Simulation summary

Ta(NtBu)(NEt2)3 adsorbed on fluorinated β-Ga2O3(010), with 2.9 terminal F and 8.7 bridging F per nm², coverage 0.49 per nm², intact
functional: r2SCAN+rVV10
remark: not checked against measurements; the surface is metastable, as it has a lower form
Ead (negative values indicate attraction to the surface): -3.23 eV

AsH3 adsorbed on bare monoclinic HfO2(001), coverage 0.95 per nm², intact
functional: ωB97M-V//r2SCAN+rVV10
remark: not checked against measurements; the surface is metastable, as it has a lower form
Ead (negative values indicate attraction to the surface): -0.82 eV

MeOH adsorbed on bare anatase TiO2(001), coverage 0.78 per nm², intact
functional: ωB97M-V//r2SCAN+rVV10
remark: the real surface's reconstruction is left out; the surface is metastable, as it has a lower form; at best metastable, as a reacted form is lower in r2SCAN+rVV10
Ead (negative values indicate attraction to the surface): -1.09 eV

pyridine adsorbed on GaN(0001), with three F for every four top Ga atoms, coverage 0.95 per nm², intact
functional: r2SCAN+rVV10
remark: not checked against measurements; the slab has an unscreened polarization field; a bond of the surface opens
Ead (negative values indicate attraction to the surface): -2.14 eV

Ru(dmbd)(CO)3 adsorbed on Al-terminated RuAl(100) precovered with 1.2 dmbd per nm², 1.61 nm² cell, dmbd: 2,3-dimethylbutadiene
functional: RPBE//rev-vdW-DF2
remark: the same calculation in rev-vdW-DF2 missed its lab check on clean surfaces
adsorption energy, with more negative values meaning stronger binding: 0.23 eV

GaEt3 adsorbed on fluorinated bixbyite In2O3(111), with 3.4 bridging F per nm², coverage 0.56 per nm², intact
functional: r2SCAN+rVV10 in VASP
remark: not checked against measurements; at best metastable, as a reacted form is lower in r2SCAN+rVV10
Ead (negative values indicate attraction to the surface): -1.43 eV

N(ads) on bare GaP(110), atomic adsorption, coverage 0.80 per nm²
functional: ωB97M-V//r2SCAN+rVV10
remark: the same calculation in r2SCAN+rVV10 missed its lab check; a bond of the surface opens
Ead (negative values indicate attraction to the surface): -3.46 eV
adsorption energy E_ads, with ½ E(N2) as the adsorbate reference: 1.55 eV

AlI3 on Al-terminated NiAl(100)
functional: rev-vdW-DF2
remark: this method missed its lab check; some starts fell apart, so it may be short-lived
adsorption energy, with more negative values meaning stronger binding: -3.14 eV
formation energy relative to Al(s), HI(g) and H2(g): -5.85 eV

Al-terminated θ-CuAl2(001) precovered with 15.7 Al per nm², with AlI adsorbed, 1.46 nm² cell
functional: RPBE//rev-vdW-DF2
remark: the same calculation in rev-vdW-DF2 missed its lab check on clean surfaces; the surface itself rearranges
adsorption energy, with more negative values meaning stronger binding: -1.66 eV
E_ads − E_ads(clean surface), positive if weaker: -0.15 eV

Zr(NMe2)4 adsorbed on β-Si3N4(0001) with 6.0 OH and 6.0 NH per nm², coverage 0.67 per nm², intact
functional: HSE06-D3//r2SCAN+rVV10
remark: not checked against measurements; the surface is metastable, as it has a lower form; at best metastable, as a reacted form is lower in r2SCAN+rVV10
Ead (negative values indicate attraction to the surface): -1.09 eV

SiH3CH3 adsorbed on Mo/Si-terminated tetragonal MoSi2(110)
functional: RPBE//rev-vdW-DF2
remark: the same calculation in rev-vdW-DF2 missed its lab check
adsorption energy, with more negative values meaning stronger binding: -0.53 eV
formation energy relative to CH4(g), SiH4(g) and H2(g): -0.21 eV

SiHMe3 adsorbed on a free monolayer of WS2, coverage 0.72 per nm², intact
functional: HSE06-D3//r2SCAN+rVV10
remark: not checked against measurements
Ead (negative values indicate attraction to the surface): -0.54 eV

Al(CH3)3 adsorbed on N(CH3)2-precovered Mo(321) with 3.6 N(CH3)2 per nm², 1.11 nm² cell
functional: r2SCAN+rVV10//rev-vdW-DF2
remark: the same calculation in rev-vdW-DF2 missed its lab check on clean surfaces; the layer rearranges into a higher form than its reference, and a lower one may exist; an adsorbed state may be short-lived; it may split as it lands
adsorption energy, with more negative values meaning stronger binding: -1.06 eV
E_ads − E_ads(clean surface), positive if weaker: 1.78 eV

acetic acid adsorbed on bare tetragonal SrTiO3(001), SrO-ended, coverage 0.83 per nm², intact
functional: ωB97M-V//r2SCAN+rVV10
remark: the real surface's reconstruction is left out; at best metastable, as a reacted form is lower in r2SCAN+rVV10
Ead (negative values indicate attraction to the surface): -1.93 eV

SiHMe3 adsorbed on α-cristobalite SiO2(101) with 4.9 F per nm², coverage 0.61 per nm², intact
functional: RPBE-D3//r2SCAN+rVV10
remark: not checked against measurements
Ead (negative values indicate attraction to the surface): -0.38 eV

O3 adsorbed on Ir(211) precovered with 1.6 acac per nm², 1.82 nm² cell, acac: acetylacetonate
functional: r2SCAN+rVV10//rev-vdW-DF2
remark: the same calculation in rev-vdW-DF2 missed its lab check on clean surfaces; includes a transfer of charge that depends on the cell, and is probably overstated; an adsorbed state may be short-lived; only a state on top of the layer, and a chemisorbed one may have been missed; it may split as it lands; the layer has a lower arrangement that the search missed; the search may have missed a lower arrangement of the layer
adsorption energy, with more negative values meaning stronger binding: -0.81 eV